formula, symmetry, system, theory, result, measured
cubic Na2S, -, +1.6% equibiaxial strain in (001), RPBE, energy difference ΔE with respect to the unstrained lattice 2.194 meV/atom; ⟨σ∥⟩ (tension positive) 0.866 GPa, -
wurtzite InAs, P63mc, -, GFN1-xTB (tight binding), GH 14.36 GPa; Hill Young's modulus EH 39.50 GPa; second-order elastic constant C11 72.50 GPa; second-order elastic constant C12 45.34 GPa; second-order elastic constant C13 37.69 GPa; second-order elastic constant C33 90.94 GPa, "InAs (F-43m): shear modulus = 28 GPa, Young's modulus = 76 GPa (polycrystal)"
YFe2B2, "I4/mmm, #139", -1.5% equibiaxial strain in (100), DFT (LDA), magnetic moment per atom 0.3 μB/atom, -
Pt5TlSi, "P4/mmm, #123", +2.25% equibiaxial strain in (001), SevenNet-0 (machine-learned potential), cell volume per atom 17 Å3/atom, -